Computed values

Formula  Symmetry  Method  Result
CaHfRh₄Si₄  P4/mmm  r²SCAN  unscreened plasma energy of free electrons 3.19 eV; least unscreened plasma energy over polarisations 2.98 eV; lowest plasmon 19.61 eV; plasmonic quality −ε1/ε2 at 633 nm 0.00; sunlight absorbed by an opaque piece 43 %; daylight through a 10 nm film 28 %
La₂PdPtSn₄  Pm  r²SCAN  unscreened plasma energy of free electrons 3.89 eV; least unscreened plasma energy over polarisations 2.88 eV; lowest plasmon 12.71 eV; sunlight absorbed by an opaque piece 47 %; daylight through a 10 nm film 25 %; width of hyperbolic range 0.00 eV
BaAg3In2  P6/mmm  r²SCAN  unscreened plasma energy of free electrons 4.81 eV; least unscreened plasma energy over polarisations 4.13 eV; lowest plasmon 8.87 eV; plasmonic quality −ε1/ε2 at 633 nm 0.61; sunlight absorbed by an opaque piece 32 %; daylight through a 10 nm film 29 %
Ag₅ZnGa₈  I-4  r²SCAN  unscreened plasma energy of free electrons 4.47 eV; least unscreened plasma energy over polarisations 4.07 eV; lowest plasmon 12.22 eV; plasmonic quality −ε1/ε2 at 633 nm 1.2; sunlight absorbed by an opaque piece 20 %; daylight through a 10 nm film 15 %